DFT-PBEsol predicts that La₂AgSn₃ in Cm, No. 8 has an electronic density of states near the Fermi level (within about 0.2 eV) of 0.588 states/eV per atom, a Voigt–Reuss–Hill shear modulus of 33.13 GPa, an E_Hill of 85.38 GPa, a polarization-averaged intraband plasma energy of 2.499 eV, an orientation-averaged ρλ product of 30.46 10⁻¹⁶ Ω m² and a polycrystalline Poisson's ratio ν (Hill average) of 0.289. DFT-PBEsol gives ScSi2 in I41/amd (on the lattice of YSi2) an electronic density of states near the Fermi level (within about 0.2 eV) of 0.501 states/eV per atom, a polarization-averaged intraband plasma energy of 5.032 eV, a free-carrier plasma energy in the ab plane of 4.566 eV, a c-axis Drude plasma frequency of 5.852 eV, an orientation-averaged ρλ product of 12.10 10⁻¹⁶ Ω m² and an ab-plane ρ × λ of 13.70 10⁻¹⁶ Ω m². TM gives CdPtSn₂O₆ in Cmmm, No. 65 (uniaxial [001] strain of -1.5%) an electronic density of states near the Fermi level (within about 0.2 eV) of 0.076 states/eV per atom, an E(ε) − E(0) of 2.159 meV/atom and an axial stress under uniaxial loading (tensile positive) of -3.248 GPa. DFT-HSE06 gives ordered Hf₀.₅Zr₀.₂₅Ti₀.₂₅N in P3m1, No. 156 an electronic density of states near the Fermi level (within about 0.2 eV) of 0.258 states/eV per atom. r²SCAN+rVV10 predicts that Ta₄CoSi in I422, No. 97 (uniaxial [110] strain of -0.8%) has an electronic density of states near the Fermi level (within about 0.2 eV) of 0.838 states/eV per atom, an E(ε) − E(0) of 0.965 meV/atom and an axial stress under uniaxial loading (tensile positive) of -2.623 GPa. DFT-HSE06 predicts that Ta2CoAl3 in R-3m (at 2.5 GPa) has an electronic density of states near the Fermi level (within about 0.2 eV) of 0.501 states/eV per atom. WC gives ScInO in R3̄m, No. 166 an electronic density of states near the Fermi level (within about 0.2 eV) of 0.360 states/eV per atom. LDA (VWN) gives Ta₂Si in I4/mcm, No. 140 an electronic density of states near the Fermi level (within about 0.2 eV) of 0.574 states/eV per atom. DFT-PBEsol gives Ga2AlPSb2 in P3m1 (+0.75% uniaxial strain along [1-100]) an electronic density of states near the Fermi level (within about 0.2 eV) of 0.047 states/eV per atom, an E(ε) − E(0) of 0.365 meV/atom and an axial stress under uniaxial loading (tensile positive) of 0.612 GPa. DFT-r2SCAN gives Zr2CuHg in P4/mmm an electronic density of states near the Fermi level (within about 0.2 eV) of 1.075 states/eV per atom and an average v_F of 3.782 10⁵ m/s. DFT (LDA) predicts that Mn₃MoRu₂ in P4/mmm, No. 123 (remark: doubtful) has an electronic density of states near the Fermi level (within about 0.2 eV) of 1.086 states/eV per atom, a degree of spin polarisation around E_F of 64.80 % and a maximum atom-resolved spin moment of 2.720 μB. rMS-RPBEl gives ordered GaAs₀.₄Sb₀.₆ in R3m, No. 160 an electronic density of states near the Fermi level (within about 0.2 eV) of 0.028 states/eV per atom. vdW-DF3-opt1 gives epsilon1-Cu₃Ge an electronic density of states near the Fermi level (within about 0.2 eV) of 0.279 states/eV per atom. DFT-HSE06 gives ordered TiP₀.₂₅Sb₀.₇₅ in Cmmm, No. 65 an electronic density of states near the Fermi level (within about 0.2 eV) of 0.365 states/eV per atom. OFR2 gives NiAs-type ScTe ((112̄0) biaxial strain, ε = +1%) an electronic density of states near the Fermi level (within about 0.2 eV) of 0.797 states/eV per atom, an average v_F of 3.036 10⁵ m/s, an E(ε) − E(0) of 1.887 meV/atom and an average in-plane normal stress (+ tensile, − compressive) of 1.224 GPa. HSE03 gives YGe₂ in I4/mmm, No. 139 an electronic density of states near the Fermi level (within about 0.2 eV) of 0.308 states/eV per atom and an average v_F of 8.869 10⁵ m/s. r²SCAN+SOC gives In₅N₂P₂As in R3m, No. 160 ((0001) biaxial strain, ε = +2.4%) an electronic density of states near the Fermi level (within about 0.2 eV) of 0.066 states/eV per atom. vdW-DF-C09 gives Mg₄LaY in F4̄3m, No. 216 ((110) biaxial strain, ε = -4.5%) an electronic density of states near the Fermi level (within about 0.2 eV) of 0.952 states/eV per atom, an E(ε) − E(0) of 30.17 meV/atom and an average in-plane normal stress (+ tensile, − compressive) of -4.406 GPa. PBEsol+SOC gives WZnAl2 in I-4m2 an electronic density of states near the Fermi level (within about 0.2 eV) of 0.136 states/eV per atom. rMS-RPBEl gives CaRh₂GaSi in I4mm, No. 107 an electronic density of states near the Fermi level (within about 0.2 eV) of 0.400 states/eV per atom. DFT-HSE06 predicts that Nb₅VMo₂ in C2, No. 5 (uniaxial [100] strain of -4.5%) has an electronic density of states near the Fermi level (within about 0.2 eV) of 0.686 states/eV per atom, an E(ε) − E(0) of 21.26 meV/atom and an axial stress under uniaxial loading (tensile positive) of -10.46 GPa. DFT-r2SCAN predicts that Nb₂SiC in P6₃/mmc, No. 194 has an electronic density of states near the Fermi level (within about 0.2 eV) of 0.325 states/eV per atom. DFT (LDA) gives Ta₂W₂Cu in I4/mmm, No. 139 an electronic density of states near the Fermi level (within about 0.2 eV) of 0.631 states/eV per atom. r²SCAN+rVV10 gives ordered Ta₁.₅Nb₁.₅Ir in R32, No. 155 (remark: doubtful: the average over energy may be far from the value at the Fermi level itself, and can even change the other way) an electronic density of states near the Fermi level (within about 0.2 eV) of 0.452 states/eV per atom.